Simulation summary

ClGaO (No. 59)
functional: r²SCAN+rVV10
crystallographic density D_x: 4.23 g cm⁻³
cohesive energy E_c: 4.19 eV/atom

Br4Ca11Te9 (No. 12)
functional: r²SCAN+rVV10
crystallographic density D_x: 3.96 g cm⁻³
E_compound − E_competing phases: 28 meV/atom
cohesive energy E_c: 4.18 eV/atom

PdThY2 (No. 62)
functional: r2SCAN
crystallographic density D_x: 7.50 g cm⁻³
E_compound − E_competing phases: 57 meV/atom
cohesive energy E_c: 4.98 eV/atom
density of states at the Fermi level: 1.18 per eV per atom

La3N6V2 (No. 139)
functional: r2SCAN
crystallographic density D_x: 6.58 g cm⁻³
E_compound − E_competing phases: -140 meV/atom
cohesive energy E_c: 6.07 eV/atom
density of states at the Fermi level: 0.25 per eV per atom

CsRu2As2 (I4/mmm)
functional: r²SCAN+rVV10
crystallographic density D_x: 6.78 g cm⁻³
cohesive energy E_c: 4.54 eV/atom
density of states at the Fermi level: 0.534 per eV per atom

W2BS2 (P63/mmc)
functional: r2SCAN
crystallographic density D_x: 9.24 g cm⁻³
cohesive energy E_c: 6.09 eV/atom
density of states at the Fermi level: 0.525 per eV per atom

Al5AuS8 (No. 216)
functional: r²SCAN+rVV10
crystallographic density D_x: 3.83 g cm⁻³
E_compound − E_competing phases: 47 meV/atom
cohesive energy E_c: 4.46 eV/atom

beta-GaHO2
functional: r2SCAN
crystallographic density D_x: 5.43 g cm⁻³
E_compound − E_competing phases: 17 meV/atom
cohesive energy E_c: 4.42 eV/atom
observed: GaHO2 (orthorhombic, Pnma): density 5.2 g/cm³

CeLa2O5 (No. 166)
functional: r2SCAN
crystallographic density D_x: 6.75 g cm⁻³
E_compound − E_competing phases: 6 meV/atom
cohesive energy E_c: 6.94 eV/atom

IrZn2 (No. 63)
functional: PBEsol
crystallographic density D_x: 13.27 g cm⁻³
density of states at the Fermi level: 0.21 per eV per atom

1H-CaAlSi (P-6m2)
functional: PBE
crystallographic density D_x: 2.36 g cm⁻³
E_compound − E_competing phases: 2 meV/atom
cohesive energy E_c: 3.69 eV/atom
density of states at the Fermi level: 0.35 per eV per atom

Li2S4SrTi (No. 121)
functional: r2SCAN
crystallographic density D_x: 2.67 g cm⁻³
E_compound − E_competing phases: 38 meV/atom
cohesive energy E_c: 4.42 eV/atom

LiRhSe2 (No. 164)
functional: r2SCAN
crystallographic density D_x: 6.18 g cm⁻³
E_compound − E_competing phases: -12 meV/atom
cohesive energy E_c: 3.88 eV/atom

ZnIr2Se4 (Fd-3m)
functional: PBEsol
crystallographic density D_x: 8.92 g cm⁻³

CaCuSi (No. 194)
functional: r2SCAN
crystallographic density D_x: 3.63 g cm⁻³
cohesive energy E_c: 3.97 eV/atom
density of states at the Fermi level: 0.811 per eV per atom

ZrTe2Se (P21/m)
functional: r²SCAN+rVV10
crystallographic density D_x: 6.31 g cm⁻³
E_compound − E_competing phases: 42 meV/atom
cohesive energy E_c: 4.39 eV/atom
density of states at the Fermi level: 0.14 per eV per atom

Re4YZr (No. 164)
functional: PBE
crystallographic density D_x: 14.10 g cm⁻³
E_compound − E_competing phases: 8 meV/atom
cohesive energy E_c: 7.24 eV/atom
density of states at the Fermi level: 1.01 per eV per atom

BiN2O8Tl (No. 17)
functional: r²SCAN+rVV10
crystallographic density D_x: 6.66 g cm⁻³
E_compound − E_competing phases: 25 meV/atom
cohesive energy E_c: 3.76 eV/atom

In3Ni2PdY3 (No. 189)
functional: r2SCAN
crystallographic density D_x: 7.44 g cm⁻³
E_compound − E_competing phases: 26 meV/atom
cohesive energy E_c: 4.31 eV/atom
density of states at the Fermi level: 0.80 per eV per atom

LiO6Ta2 (No. 65)
functional: r2SCAN
crystallographic density D_x: 7.09 g cm⁻³
cohesive energy E_c: 6.54 eV/atom

Se3Th (No. 11)
functional: vdW-DF-cx
crystallographic density D_x: 6.86 g cm⁻³
E_compound − E_competing phases: 66 meV/atom
observed: density 6.69 g/cm³ (ZrSe3 type, directly measured, not X-ray)

Hf2SnC MAX phase (P63/mmc)
functional: r2SCAN
crystallographic density D_x: 11.69 g cm⁻³
E_compound − E_competing phases: -24 meV/atom
cohesive energy E_c: 6.73 eV/atom
density of states at the Fermi level: 0.37 per eV per atom
observed: density 11.8 g/cm³ (theoretical density from lattice parameters)

LiMoNaO4 (No. 91)
functional: r2SCAN
crystallographic density D_x: 3.76 g cm⁻³
cohesive energy E_c: 5.07 eV/atom

CaGa5Sc4 (No. 63)
functional: PBE
crystallographic density D_x: 4.44 g cm⁻³
E_compound − E_competing phases: 21 meV/atom
cohesive energy E_c: 3.71 eV/atom
density of states at the Fermi level: 0.86 per eV per atom

GaS2Tl (No. 140)
functional: optB86b-vdW
crystallographic density D_x: 5.96 g cm⁻³
E_compound − E_competing phases: 28 meV/atom
observed: GaS2Tl (C2/c): density 5.72 g/cm³ (single crystal, 293 K)

BiCa26S27 (No. 139)
functional: r2SCAN
crystallographic density D_x: 2.79 g cm⁻³
E_compound − E_competing phases: 30 meV/atom
cohesive energy E_c: 4.88 eV/atom

Br6Cs2LiSc (No. 187)
functional: r²SCAN+rVV10
crystallographic density D_x: 4.09 g cm⁻³
E_compound − E_competing phases: 37 meV/atom
cohesive energy E_c: 3.62 eV/atom

1T-S2Ta (No. 164)
functional: r²SCAN+rVV10
crystallographic density D_x: 6.97 g cm⁻³
E_compound − E_competing phases: 23 meV/atom
cohesive energy E_c: 6.02 eV/atom
density of states at the Fermi level: 0.49 per eV per atom
observed: density 7.1 g/cm³ (1s, pycnometry); S2Ta (phase not stated): cohesive energy 5.87 eV per atom

LaPd (No. 141)
functional: r2SCAN
crystallographic density D_x: 7.91 g cm⁻³
E_compound − E_competing phases: 20 meV/atom
cohesive energy E_c: 4.84 eV/atom
density of states at the Fermi level: 0.78 per eV per atom

Li6N4W (No. 137)
functional: r²SCAN+rVV10
crystallographic density D_x: 4.37 g cm⁻³
E_compound − E_competing phases: -239 meV/atom
cohesive energy E_c: 4.32 eV/atom

Na2Zn(SeO4)2·2H2O (No. 2)
functional: r2SCAN
crystallographic density D_x: 3.52 g cm⁻³
E_compound − E_competing phases: -11 meV/atom
cohesive energy E_c: 3.67 eV/atom

GaIr3 (No. 221)
functional: r2SCAN
crystallographic density D_x: 18.86 g cm⁻³
E_compound − E_competing phases: 170 meV/atom
cohesive energy E_c: 6.10 eV/atom
density of states at the Fermi level: 1.16 per eV per atom